## Ra2NpAmO6 (Fm-3m)
r2SCAN meta-GGA results
Np-site μ_spin magnitude (incl. SOC): 1.73 μB
Am-site μ_spin magnitude (incl. SOC): 5.04 μB

## orthorhombic Cs2U2Te5 (Cmce, no. 64)
r2SCAN+rVV10 results
U-site μ_spin magnitude (incl. SOC): 2.15 μB
Te-site μ_spin magnitude (incl. SOC): 0.13 μB
total spin magnetic moment with spin-orbit coupling: 3.90 μB per formula unit

## orthorhombic TlCaVF6 (Imma, no. 74)
r2SCAN+U results
V-site μ_spin magnitude (incl. SOC): 1.52 μB
total spin magnetic moment with spin-orbit coupling: 2.00 μB per formula unit

## pyrochlore Tl2Mn2O7
r2SCAN+U results
Mn-site μ_spin magnitude (incl. SOC): 2.70 μB
total spin magnetic moment with spin-orbit coupling: 6.00 μB per formula unit

## triclinic Cu2V3(P5TeO20)(PO4) (P1, no. 1)
r2SCAN+U results
Cu-site μ_spin magnitude (incl. SOC): 0.60 μB
total spin magnetic moment with spin-orbit coupling: 3.00 μB per formula unit

## Ti2Ta4V (P-1)
r2SCAN meta-GGA results
Ti-site μ_spin magnitude (incl. SOC): 0.33 μB
V-site μ_spin magnitude (incl. SOC): 1.41 μB

## triclinic RbCd2PuCl8 (P-1, no. 2)
r2SCAN+rVV10 results
Pu-site μ_spin magnitude (incl. SOC): 4.54 μB
total spin magnetic moment with spin-orbit coupling: 4.85 μB per formula unit

## Ag2PbMnF8 (P2/m)
r2SCAN+U results
Mn-site μ_spin magnitude (incl. SOC): 2.59 μB

## monoclinic WMnB (C2/m, no. 12)
r2SCAN meta-GGA results
W-site μ_spin magnitude (incl. SOC): 0.20 μB
Mn-site μ_spin magnitude (incl. SOC): 2.58 μB

## hexagonal Cm(BF4)3 (P6_3/m, no. 176)
r2SCAN meta-GGA results
magnitude of the Cm spin magnetic moment with spin-orbit coupling: 6.35 μB
total spin magnetic moment with spin-orbit coupling: 6.84 μB per formula unit

## cubic Rb2UPuO6 (Fm-3m, no. 225)
r2SCAN meta-GGA results
Pu-site μ_spin magnitude (incl. SOC): 3.36 μB
total spin magnetic moment with spin-orbit coupling: 3.82 μB per formula unit

## monoclinic RbTlTcBr6 (C2/c, no. 15)
r2SCAN+rVV10 results
Tc-site μ_spin magnitude (incl. SOC): 2.14 μB

## tetragonal HfTi2Sn (P4/mmm, no. 123)
r2SCAN meta-GGA results
Ti-site μ_spin magnitude (incl. SOC): 0.83 μB

## trigonal RbMnPuCl6 (P-31c, no. 163)
r2SCAN+U+rVV10 results
Mn-site μ_spin magnitude (incl. SOC): 4.50 μB
Pu-site μ_spin magnitude (incl. SOC): 4.54 μB
total spin magnetic moment with spin-orbit coupling: 0.14 μB per formula unit

## cubic TaNbMoMn (F-43m, no. 216)
r2SCAN meta-GGA results
Ta-site μ_spin magnitude (incl. SOC): 0.27 μB
Nb-site μ_spin magnitude (incl. SOC): 0.32 μB
Mo-site μ_spin magnitude (incl. SOC): 0.17 μB
Mn-site μ_spin magnitude (incl. SOC): 1.36 μB
total spin magnetic moment with spin-orbit coupling: 0.65 μB per formula unit

## Hf2Fe5B4 (Fmmm)
r2SCAN meta-GGA results
Hf-site μ_spin magnitude (incl. SOC): 0.16 μB
total spin magnetic moment with spin-orbit coupling: 2.83 μB per formula unit

## orthorhombic NaLiYb2F8 (Cmcm, no. 63)
r2SCAN meta-GGA results
Yb-site μ_spin magnitude (incl. SOC): 0.90 μB
total spin magnetic moment with spin-orbit coupling: 1.83 μB per formula unit

## orthorhombic NiPd2Pt7Sb2 (Cmmm, no. 65)
r2SCAN meta-GGA results
Ni-site μ_spin magnitude (incl. SOC): 1.11 μB

## trigonal Rb3AcPu2O9 (P-3m1, no. 164)
r2SCAN meta-GGA results
Pu-site μ_spin magnitude (incl. SOC): 1.87 μB

## orthorhombic RbOsCl2F6 (Pmmn, no. 59)
r2SCAN+rVV10 results
Os-site μ_spin magnitude (incl. SOC): 1.33 μB

## NpP2ClO8 (C2/m)
r2SCAN meta-GGA results
Np-site μ_spin magnitude (incl. SOC): 1.68 μB

## orthorhombic UCrC2 (Pnma, no. 62)
r2SCAN meta-GGA results
Cr-site μ_spin magnitude (incl. SOC): 1.48 μB

## tetragonal KNa2IrO4 (I-4, no. 82)
r2SCAN meta-GGA results
Ir-site μ_spin magnitude (incl. SOC): 0.62 μB
O-site μ_spin magnitude (incl. SOC): 0.20 μB
total spin magnetic moment with spin-orbit coupling: 1.88 μB per formula unit

## monoclinic TlCeCoS3 (P2_1/m, no. 11)
r2SCAN+rVV10 results
Ce-site μ_spin magnitude (incl. SOC): 0.05 μB
Co-site μ_spin magnitude (incl. SOC): 1.88 μB